InAlSb2 in R3m, #160, (11-20) surface plane, 9.1 Å film by DFT-LDA (remark: doubtful: it includes the strain energy of another functional's geometry) → surface energy γ 0.60 J m-2
MnAu2Al in Fm-3m, #225, (110) surface plane, 4.5 Å film by PET-OMat-S (machine-learned potential) → surface energy γ 0.88 J m-2
B1 HfN, (001) surface plane, 11.2 Å film by DFT (PBEsol) → surface energy γ 1.74 J m-2
AuSn2 in Fm-3m, #225, (111) surface plane, 15.4 Å film by r2SCAN+SOC (remark: doubtful: it includes the strain energy of another functional's geometry) → surface energy γ 0.39 J m-2